trigonal HfSi5C6 in #156; PET-OMAD-S (machine-learned potential); E_form -0.15 eV per atom
Hf2Si2SO7 in Cm; SevenNet-l3i5 (machine-learned potential); E_form -2.78 eV per atom
monoclinic Pd4SiGe3 in #6; PBE (remark: doubtful: it includes the strain energy of another functional's geometry); E_form -0.45 eV per atom
tetragonal La3Sc3Tl2C2 in #115; PET-OMat-S (machine-learned potential); E_form -0.38 eV per atom